Q: What does r2SCAN give for a Zn atom (neighbours O at 1.96, 1.98, 2.01 and 2.02 Å; H at 1.73 Å; nearest metal Zn at 2.81 Å; 1.73 Å from the defect) at interstitial H (charge 0; as H on metal; nearest metals Zn at 1.7 Å, Zn at 1.8 Å, Ga at 2.6 Å, Ga at 3.3 Å and Zn at 3.3 Å) in low-density amorphous InGaZnO4 (5.53 g/cm³) (remark: a learned potential made the glass; the isotropic part lacks core polarization; this form is never the stable one in HSE06)?
A: The ⁶⁷Zn isotropic hyperfine parameter A_iso is -61.9 MHz, the smallest-magnitude principal value of the ⁶⁷Zn hyperfine tensor is -42.1 MHz, the intermediate-magnitude ⁶⁷Zn A-tensor principal component is -63.1 MHz and the largest-magnitude ⁶⁷Zn A-tensor principal component is -80.7 MHz.

Task: estimate the r2SCAN result for a Zn atom (neighbours O at 1.87, 1.96 and 1.98 Å; nearest metal Zn at 2.86 Å; 1.7 Å from the defect) with the most spin in its sphere at an O vacancy (charge +1; the missing O was bonded to 1 Ga and 3 Zn; nearest metals Zn at 1.7 Å, Zn at 1.9 Å, Zn at 2.2 Å, Zn at 2.9 Å and Ga at 2.9 Å) in amorphous In-Ga-Zn oxide (In:Ga:Zn = 1:3:6) (remark: not checked against measurements; a learned potential made the glass; the isotropic part lacks core polarization; this form is never the stable one in HSE06).
Answer: ⁶⁷Zn isotropic hyperfine parameter A_iso 168 MHz, smallest-magnitude principal value of the ⁶⁷Zn hyperfine tensor 158 MHz, intermediate-magnitude ⁶⁷Zn A-tensor principal component 161 MHz and largest-magnitude ⁶⁷Zn A-tensor principal component 184 MHz